r²SCANh gives AlGa2InAs4 [Pmm2] (ε_biax = +1.6% in the (001) plane) a theoretical band gap of 1.27 eV.
DD-r²SCANH+SOC predicts that LiLuO2 [P6_3/mmc] has a theoretical band gap of 5.89 eV.
vdW-DF3-opt1 gives BiCuO2 [C2/m] a theoretical band gap of 1.01 eV.
DSH gives SnAgRbCl6 [P312] (at the lattice parameters of CsAgSnCl6) a theoretical band gap of 6.05 eV.